We ran Boltzmann equation in r²SCAN on Li2CaSiO4 (I-42m) and found that its r2SCAN BTE coherent share of κ_lat at room temperature is 5.00 %, its lattice thermal conductivity anisotropy ratio κ_max/κ_min at room temperature (BTE, r2SCAN) is 1.51, its minimum principal component of κph(300 K) from the BTE at the r²SCAN level is 5.86 W/m-K, its mean ratio of phonon line width to phonon frequency at room temperature (DFT-BTE, r2SCAN) is 1.70 % and its κl,avg at room temperature (r²SCAN) is 7.9 W/m-K.
We ran DFT-r2SCAN on the (111) surface of ThRu3C (Pm-3m) and found that its E_vac − EF is 4.19 eV.
We ran Meep, on r²SCAN with the gap of HSE06 on La2Si3O9 (P63/m, #176) and found that its WGP ER (λ = 193 nm) is 0.6 dB and its wire-grid transmittance T at λ = 193 nm is 92 %.
When Ge2As2Te5 (P-3m1) is calculated with rev-vdW-DF2, the volume per atom is 27.7 Å3/atom.
We ran DFT-r2SCAN on BiNb2O6F (Imma) and found that its theoretical density is 5.91 g/cc and its E_coh is 5.82 eV/atom.
We ran Boltzmann equation in r²SCAN, with Zn's mass set to 24.3 on zinc metagermanate ilmenite (temperature: 300, grain: 20, mass of: Zn, mass: 24.3) and found that its Tr(κph)/3 at room temperature from the phonon Boltzmann equation at the r2SCAN level, with one atomic species assigned a different mass is 12.29 W/m-K, its largest principal value of the r2SCAN BTE lattice thermal conductivity tensor at room temperature with the mass of one element artificially altered is 13.97 W/m-K, its minimum over directions of the lattice thermal conductivity κl at room temperature from r2SCAN Boltzmann transport with mass substitution on one element is 8.95 W/m-K, its lattice thermal conductivity anisotropy κ_max/κ_min at room temperature with one element's mass changed (BTE, r2SCAN) is 1.56, its isotopically pure average lattice thermal conductivity at room temperature (r2SCAN, BTE, one element's mass changed) is 12.49 W/m-K and its r²SCAN BTE mode-averaged phonon linewidth normalized by frequency at room temperature with mass substitution on one element is 1.70 %.
We ran DFT-HSE06 on rubidium aluminate (Fd-3m, #227) and found that its computed bandgap is 5.14 eV.
When YAuAl (Pnma, #62) is calculated with Meep, on r²SCAN, the dense-line contrast of the mask is 93.3 % and the mask-induced best-focus difference between two pitches is 8.0 nm.
When BaSrCeZrO6 (P-1, #2) is calculated with DFT-r2SCAN, the formation enthalpy is -3.49 eV/atom.
When divanadium phosphide (Pnma, #62) is calculated with r²SCAN, with independent particles, the film k at 193 nm is 2.56 and the 193 nm refractive index (RI) of the film is 1.93.
When LuMoO4 (P-1, #2) is calculated with r²SCAN+rVV10 (remark: without LO-TO splitting), the maximum zone-center phonon frequency (no LO-TO splitting) is 835 cm⁻¹.
We ran TASK on KSr2TaO5 (I4/mcm) and found that its computed TASK band gap indirectness (E_dir − Eg) is 0.00 eV.